First-principles data

When BeZnSn2As4 (I-4, No. 82) is calculated with HSE06, the m_e* is 0.08 m_0. We ran mBEEF on CaHfV2O8 (I-4m2) and found that its m_e* is 1.01 m_0. When NaLiPb2S3 (Cm, No. 8) is calculated with LDA, the m_e* is 0.34 m_0. We ran rVV10 on AsSe2 (C2, No. 5) and found that its m_e* is 0.28 m_0.